Calculated properties

With DFT-r2SCAN, we obtain for Al on Sc's site next to Zr on Sc's site in cubic Sc2O3 in Ia-3 (charge +1, on the Sc site with 6 O at 2.12 Å and the Sc site with 6 O at 2.08 to 2.16 Å) (remark: such values missed their lab check, which had only other elements) a Sc 2p initial-state CLS (binding-energy scale, perfect-crystal reference) of one atom at a distance of 3.7 Å from the defect centre of 0.20 eV, a Sc 2p initial-state CLS (binding-energy scale, perfect-crystal reference) of one atom at a distance of 3.8 Å from the defect centre of 0.34 eV, a Sc 2p initial-state CLS (binding-energy scale, perfect-crystal reference) of one atom at a distance of 4.3 Å from the defect centre of 0.19 eV, a Sc 2p initial-state CLS (binding-energy scale, perfect-crystal reference) of one atom at a distance of 4.5 Å from the defect centre of 0.17 eV and a Sc 2p initial-state CLS (binding-energy scale, perfect-crystal reference) of one atom at a distance of 5.2 Å from the defect centre of 0.31 eV.